Computed values

Crystal & Symmetry & Case & Method & Remark & Result \\
\hline
zinc-blende GaAs & F-43m, #216 & pair made of beryllium substituting for gallium and an arsenic vacancy defect (Be_Ga–Vac_As), spin magnetic moments of 0 and 1 μB in charge states 0 and -1, respectively, metastable in charge state 0 & r2SCAN & one charge is never the lowest (negative U); one vibration describes it poorly; such values missed their lab check & Huang–Rhys factor on the q = 0 potential energy surface, starting from the q = -1 structure 30; accepting-mode phonon energy ħΩ for charge state 0, along the 0/-1 configuration coordinate 11 meV; Huang–Rhys factor on the q = -1 potential energy surface, starting from the q = 0 structure 38; accepting-mode phonon energy ħΩ for charge state -1, along the 0/-1 configuration coordinate 12 meV; photoluminescence linewidth at 0 K for recombination of a valence-band hole with the defect in charge state -1 0.12 eV \\
monoclinic HfO2 & P21/c & Ba on Hf's site next to interstitial H, net spin 1 μB at charge -2 and 0 μB at charge -3 & HISS & one charge is never the lowest (negative U); one vibration describes it poorly; such values missed their lab check & Huang–Rhys factor on the q = -2 potential energy surface, starting from the q = -3 structure 69; accepting-mode phonon energy ħΩ for charge state -2, along the -2/-3 configuration coordinate 21 meV; Huang–Rhys factor on the q = -3 potential energy surface, starting from the q = -2 structure 71; accepting-mode phonon energy ħΩ for charge state -3, along the -2/-3 configuration coordinate 30 meV; full width at half maximum of the emission band at 0 K for electron capture at charge -2 0.55 eV \\
theta-Al2O3 & C2/m & N on O's site, on the O site with 3 Al neighbours at a mean 1.83 Å, net spin 0 μB at charge +3 and 1 μB at charge +2 & r2SCAN & it has rearranged away from the named sites; the same atoms are lower as another defect; one vibration describes it poorly; one charge would lose its carrier to a band; from an extrapolated curve; such values missed their lab check & Huang–Rhys factor on the q = +3 potential energy surface, starting from the q = +2 structure 22 \\
baddeleyite (ZrO2) & - & zinc substituting for zirconium (Zn_Zr), total magnetic moment 0 μB for q = 0 and 1 μB for q = -1 & HSE06 & one charge is never the lowest (negative U); one vibration describes it poorly; from an extrapolated curve; such values missed their lab check & Huang–Rhys factor on the q = 0 potential energy surface, starting from the q = -1 structure 39; Huang–Rhys factor on the q = -1 potential energy surface, starting from the q = 0 structure 140 \\
4H-SiC & - & pair made of scandium substituting for silicon and a silicon vacancy defect (Sc_Si–Vac_Si), Si_k–Si_k site pair, M(q = -1) = 2 μ_B, M(q = -2) = 3 μ_B, with the q = -2 state metastable & HSE06 & the same atoms are lower as another defect; the spin is unsure; a lower electronic state was found; the pair isn't bound at some charges; one vibration describes it poorly; such values missed their lab check & Huang–Rhys factor on the q = -1 potential energy surface, starting from the q = -2 structure 12; accepting-mode phonon energy ħΩ for charge state -1, along the -1/-2 configuration coordinate 42 meV; Huang–Rhys factor on the q = -2 potential energy surface, starting from the q = -1 structure 46; accepting-mode phonon energy ħΩ for charge state -2, along the -1/-2 configuration coordinate 38 meV \\
wurtzite ZnO & P63mc & As on O's site, net spin 0 μB at charge +3 and 1 μB at charge +2 & HSE06 & it has rearranged away from the named sites; the same atoms are lower as another defect; a lower electronic state was found; one charge is never the lowest (negative U); one vibration describes it poorly; from an extrapolated curve; such values missed their lab check & Huang–Rhys factor on the q = +2 potential energy surface, starting from the q = +3 structure 80 \\
bixbyite In2O3 & Ia-3, #206 & nitrogen substituting for oxygen (N_O), total magnetic moment 0 μB for q = +1 and 1 μB for q = 0 & r2SCAN & one charge is never the lowest (negative U); one vibration describes it poorly; from an extrapolated curve; such values missed their lab check & Huang–Rhys factor on the q = +1 potential energy surface, starting from the q = 0 structure 23; Huang–Rhys factor on the q = 0 potential energy surface, starting from the q = +1 structure 93 \\
low quartz (SiO2) & - & pair made of carbon substituting for oxygen and the copper interstitial (C_O–Cu_i), total magnetic moment 2 μB for q = +1 and 1 μB for q = 0 & HISS & the spin is unsure; one vibration describes it poorly; such values missed their lab check & Huang–Rhys factor on the q = +1 potential energy surface, starting from the q = 0 structure 54; accepting-mode phonon energy ħΩ for charge state +1, along the +1/0 configuration coordinate 15 meV; Huang–Rhys factor on the q = 0 potential energy surface, starting from the q = +1 structure 86; accepting-mode phonon energy ħΩ for charge state 0, along the +1/0 configuration coordinate 13 meV; full width at half maximum of the emission band at 0 K for electron capture at charge +1 0.53 eV; photoluminescence linewidth at 0 K for recombination of a valence-band hole with the defect in charge state 0 0.49 eV \\